Crystal & System & Method & Ru-C distance in the transition state (breaking bond) [Å] & Magnitude of the transition state's imaginary frequency (rigid slab) [cm-1] & Net Bader charge on the adsorbate in the transition state [e] & Zero-point correction to the forward barrier [eV] \\
\hline
reaction Ru(cyclo[CCHCHCHCHCH])(chd)* → Ru(chd)* + cyclo[CCHCHCHCHCH]* on Ru(0001) precovered with 7.5 CO per nm² & 1.59 nm² cell, chd: 1,3-cyclohexadiene & rev-vdW-DF2 & 2.92 & 60 & 0.26 & -0.01 \\